Calculations on a silver-for-magnesium substitution (Ag(Mg)) in MgScPt in P31m, #157 (sublattice concentration 1/9) with PBEsol yield a ΔE_sub of 0.41 eV.

Calculations on Pr substituting for La in La3BiO6 in R-3 (1 in 12) with r2SCAN yield a ΔE_sub of -0.14 eV.

With r2SCAN, we obtain for Al substituting for Ga in Ti3Zn2Ga in C2/m (1 in 6) a ΔE_sub of 0.30 eV.

Calculations on a niobium-for-titanium substitution (Nb(Ti)) (site 2 of 3) in SrPb2Ti3O9 in Pm, #6 (sublattice concentration 1/6) with HSE06 (remark: doubtful: it includes the strain energy of another functional's geometry) yield a ΔE_sub of 1.89 eV.

With LDA, we obtain for Br substituting for Te in tetradymite-type Bi2Te2Se in R-3m (1 in 14) a ΔE_sub of -0.50 eV.

With r2SCAN, we obtain for a palladium-for-gallium substitution (Pd(Ga)) in Ga2Se2Te in I41md, #109 (sublattice concentration 1/12) a ΔE_sub of 2.50 eV.

Calculations on a germanium-for-gallium substitution (Ge(Ga)) in β-GaS in P63/mmc, #194 (sublattice concentration 1/16) with PET-OMat-S+D3(BJ) (machine-learned potential) yield a ΔE_sub of 1.17 eV.

Calculations on a rhodium-for-cadmium substitution (Rh(Cd)) in chalcopyrite CdSnP2 (sublattice concentration 1/8) with PBEsol yield a ΔE_sub of 0.21 eV.

Calculations on a tantalum-for-titanium substitution (Ta(Ti)) in Ti2ZnSn in I4/mmm, #139 (sublattice concentration 1/18) with r2SCAN+D3(BJ)-ATM+SOC (remark: doubtful: it includes the strain energy of another functional's geometry) yield a ΔE_sub of 0.67 eV.

Calculations on a bromine-for-selenium substitution (Br(Se)) (site 4 of 4) in MgCd2SSe2 in Cm, #8 (sublattice concentration 1/12) with HSE06 (remark: doubtful: it includes the strain energy of another functional's geometry) yield a ΔE_sub of 1.25 eV.

Calculations on a gallium-for-lead substitution (Ga(Pb)) in PbZrO3 in Imma, #74 (sublattice concentration 1/8) with PBEsol yield a ΔE_sub of 1.75 eV.

With PBEsol, we obtain for Hf substituting for Ta in Zr2TaRh in P4/mmm (1 in 8) a ΔE_sub of -0.11 eV.